Ga/F co-doped SrZrO₃ perovskite (1 Ga replacing Zr and 1 F replacing O per 8 f.u.) (lowest arrangement found, stress-free, space group P1) was studied in PBEsol (remark: not checked against measurements), where its lowest zone-center optical phonon (40-atom cell, no LO-TO splitting) equals 69 cm-1 and its highest zone-center optical phonon (40-atom cell, no LO-TO splitting) equals 784 cm-1.
Within PBEsol, perovskite BaTiO3 with 4 La for Ba and 4 Sc for Ti in 8 formula units (one quasi-random cell, stress-free, space group Cc) (remark: not checked against measurements) is found to have a lowest zone-center optical phonon (40-atom cell, no LO-TO splitting) of 52 cm-1 and a highest zone-center optical phonon (40-atom cell, no LO-TO splitting) of 756 cm-1.